Calculated properties

formula & symmetry & case & functional & atomic volume [Å^3/atom] \\
\hline
Y$_3$RhGa$_3$Si$_2$ & #189 & - & optB88-vdW & 19 \\
Zr$_3$Pd$_4$Bi$_4$ & #121 & - & PBEsol & 24 \\
LaZnAl & #44 & - & LDA & 22 \\
HfCuZn$_2$ & #216 & - & TM & 15 \\
Eu$_2$Pd$_3$ & #71 & - & BEEF-vdW & 23 \\
MgAl$_2$SnO$_6$ & #146 & (0001) in-plane biaxial strain of +0.5% & PBEsol & 10 \\
LuHfZr$_2$ & #65 & - & optB86b-vdW & 23 \\
AlB$_4$N$_3$P$_2$ & #160 & (0001) in-plane biaxial strain of -3% & PBEsol & 9 \\